{"compound": "Ti2LaKO6", "space_group": "No. 12", "system": "+2% [010] uniaxial strain", "method": "CAM-B3LYP+SOC", "calculated band-gap energy [eV]": 8.27}